Calculated properties

MgMnPd6 (I4mm), (100) surface, 7.8 Å film
functional: AM05
density of states within about 0.2 eV of the Fermi level: 0.870 states/eV per atom
spin polarisation near the Fermi level: 2.91 %
largest spin moment on one atom: 4.065 μB

Cu6SnO8 (Fm-3m), neutral Cu interstitial, 30-atom cell
functional: BEEF-vdW
density of states within about 0.4 eV of the Fermi level: 0.490 states/eV per atom

trigonal Ca₃CuIn₃Si₂ (P31m, #157)
functional: r²SCAN
lattice constant a: 7.263 Å
lattice constant c: 4.414 Å

trigonal Rb₂KRhCl₆ (P3̄m1, #164)
functional: GGA-PBEsol
bulk modulus: 9 GPa